Simulation summary

formula	symmetry	system	theory	remark	ionization energy [eV]	lab value
MgLi$_{2}$GeO$_{4}$(010) surface	No. 7	-	DFT (r2SCAN)	-	5.82	-
ordered Hf$_{0.75}$Ti$_{0.25}$O$_{2}$($\bar{1}$12) surface	No. 2	-	DFT (r2SCAN)	-	7.14	-
MgAs$_{2}$O$_{4}$(110) surface	No. 135	-	DFT (r2SCAN)	-	6.17	-
CuPrO$_{2}$(01$\bar{1}$2) surface	No. 166	-	DFT (r2SCAN)	4f levels left out	4.31	-
geikielite (TiMgO$_{3}$)	No. 148	(0001) face	r2SCAN+rVV10	-	6.00	-
InCdAgSe$_{3}$(110) surface	No. 122	-	r2SCAN+rVV10	-	5.87	-
Ga$_{2}$Sr$_{3}$O$_{6}$(100) surface	No. 14	-	DFT (r2SCAN)	-	3.62	-
ordered CuGa$_{0.875}$Al$_{0.125}$O$_{2}$(120) surface	No. 12	-	DFT (r2SCAN)	-	4.88	-
PaRbO$_{3}$(100) surface	No. 221	-	r2SCAN+rVV10	-	4.30	-
NaCl-type SrO(100) surface	-	-	r2SCAN+rVV10	-	3.78	-
ScIn(PO4)2	C2/m	(11-2) surface	DFT (r2SCAN)	-	7.80	-
NiCs$_{2}$O$_{2}$(001) surface	No. 139	-	r2SCAN+U+rVV10	-	3.54	-
TlMgAs(001) surface	No. 129	-	optB86b-vdW	-	3.54	-
MgO(100) surface	-	-	DFT (r2SCAN)	-	5.44	ionisation energy 6.7 eV (rock-salt, (100) face)
CuYTeSe(10$\bar{2}$) surface	No. 14	-	r2SCAN+rVV10	-	4.87	-
B1 BaO(100) surface	-	-	r2SCAN+rVV10	-	3.23	BaO (Fm-3m): ionisation energy 5 eV (photoemission threshold)